First-principles data

HSEsol predicts that La2Lu2N3F3 (Pm) ((001)-plane biaxial strain: +2%, cell clamped out of plane) has a calculated smallest direct gap of 3.009 eV.

PET-OMat-S (machine-learned potential) gives ordered Hf0.75Zr0.25 (Pmm2) a volume of 23 Å³ per atom.

RPBE gives an isolated sheet of germanium(II) selenide (same cell size and shape as SnSe) (remark: without LO-TO splitting) a top optical phonon of 234 cm⁻¹.

DFT (r2SCAN) gives Sr2HfTiO6 (Fm-3m) an energy of formation of -3.5 eV per atom.

PBE+D3(BJ) predicts that SiO2 (P6222) (at 5 GPa) (remark: doubtful) has a hole mass (harmonic mean over directions) of 2.761 m_e.

DFT (PBE) predicts that an isolated sheet of InAsS4 (isotropic in-plane strain of +2%) has a calculated band gap of 0.0 eV.

PET-MAD-S 1.6 (machine-learned potential) predicts that MoSTe (F-43m) has a volume of 22 Å³ per atom.

DFT (r2SCAN) predicts that an isolated sheet of titanous chloride has a work function of 5.4 eV.

PBE+U predicts that Rb3CrF7 (P4/mbm) has a net moment of 0.2 μB per atom.

DFT (PBEsol) predicts that Pb3Ge5 (Cm) has a density of states within about 0.2 eV of the Fermi level of 0.386 states/eV per atom.

DFT (PBEsol) gives RuNiAl4 (I4/mmm) (under biaxial strain of -1.5% in the (001) plane) a strain normal to the (001) plane of 0.668 %.

rigid-ion Morse (force field) predicts that ordered Sn0.5Si0.5O2 (Cmmm) (under biaxial strain of +1.6% in the (001) plane) (remark: without LO-TO splitting) has a top optical phonon of 905 cm⁻¹.